With r2SCAN+rVV10, we obtain for tetragonal CdSnAs$_2$(110) on cubic GaSb(110) a W$_{sep}$ of 1.36 J m⁻², a smallest atom-to-atom distance between the two slabs of 2.43 angstrom and an interface dipole barrier of 0.08 eV.
With a dielectric-dependent hybrid + spin-orbit coupling, we obtain for β-Al0.75Ga1.25O3/β-Ga2O3 on β-Al0.75In0.25GaO3(010) (remark: this method failed a lab check: barrier for holes) a valence band offset of β-Al$_{0.75}$Ga$_{1.25}$O$_3$ with respect to β-Ga$_2$O$_3$ of 0.017 eV.
With r2SCAN+rVV10, we obtain for monoclinic HfZrO$_4$(10-2) on cubic CoSi$_2$(110) (remark: this method missed its lab check) an out-of-plane high-frequency dielectric constant of the film of 4.85.
With r2SCAN, we obtain for largely disordered IrTi on amorphous HfO2 with 7 O/nm² between them (remark: a learned potential made the glass) a workfunction of the detached gate metal of 4.942 eV.
With r2SCAN+rVV10, we obtain for tetragonal PbTiO$_3$(100) on zinc-blende AgI(110) a W$_{sep}$ of 0.34 J m⁻², a shortest nearest-neighbour distance across the interface of 2.35 angstrom and a potential step due to the interface dipole of -0.87 eV.
Calculations on the junction between KNbO$_3$ and SrZrO$_3$, (001) orientation, at the in-plane lattice constant of KNbO$_3$ with a dielectric-dependent hybrid + spin-orbit coupling (remark: this method failed a lab check: barrier for electrons) yield a conduction band offset of SrZrO$_3$ with respect to KNbO$_3$ of 2.562 eV.
Calculations on hexagonal MoS$_2$(0001) on trigonal Rb$_2$PtC$_2$(10-10) with r2SCAN+rVV10 yield a W$_{sep}$ of 0.35 J m⁻², a shortest nearest-neighbour distance across the interface of 3.33 angstrom and a potential step due to the interface dipole of 2.60 eV.
With r2SCAN, we obtain for crystalline W$_3$TaN$_4$/a-Al$_2$O$_3$, with 2 interfacial O atoms per nm² (remark: a learned potential made the glass) a workfunction of the detached gate metal of 5.617 eV and a rigid work of separation of 1.595 J m⁻².
Calculations on a-Lu$_{0.7}$Y$_{0.3}$O$_{1.5}$/GaN with r2SCAN with hybrid band edges (remark: a learned potential made the glass; this method failed a lab check: barrier for electrons) yield a conduction band offset (barrier for electrons) of 1.304 eV.
Calculations on orthorhombic PbBr$_2$(100) on trirutile-type MgTa$_2$O$_6$(100) with r2SCAN+rVV10 yield a W$_{sep}$ of 0.45 J m⁻², a shortest nearest-neighbour distance across the interface of 2.48 angstrom and a potential step due to the interface dipole of -0.21 eV.
With r2SCAN+rVV10, we obtain for cubic ThN(100) on orthorhombic P$_2$O$_5$(100) (remark: this method failed a lab check: work of separation) a W$_{sep}$ of 1.59 J m⁻².
Calculations on orthorhombic CaTi$_2$O$_4$(001) on tetragonal Ti$_5$Si$_4$(001) with r2SCAN+rVV10 yield a W$_{sep}$ of 2.67 J m⁻², a shortest nearest-neighbour distance across the interface of 1.88 angstrom and a contact potential V$_c$ of -1.18 eV.
Calculations on cubic NiAl(110) on trigonal SiO$_2$(01-11) with r2SCAN+rVV10 (remark: this method failed a lab check: work of separation) yield a W$_{sep}$ of 1.01 J m⁻².
Calculations on a tetragonal Sr$_4$As$_2$O(110)/orthorhombic Rb$_2$Se$_3$(110) junction with r2SCAN+rVV10 with HSE06 band edges yield a valence band offset of Sr$_4$As$_2$O with respect to Rb$_2$Se$_3$ of 1.07 eV and a conduction band offset of Sr$_4$As$_2$O with respect to Rb$_2$Se$_3$ of 1.27 eV.
Calculations on hexagonal TaB$_2$(10-11) on cubic ScNiBi(110) with r2SCAN+rVV10 (remark: this method failed a lab check: work of separation) yield a W$_{sep}$ of 2.27 J m⁻².
With r2SCAN+rVV10, we obtain for cubic ScPd$_3$(111) on tetragonal TiAl(101) a W$_{sep}$ of 4.14 J m⁻², a shortest nearest-neighbour distance across the interface of 2.65 angstrom and a contact potential V$_c$ of 0.10 eV.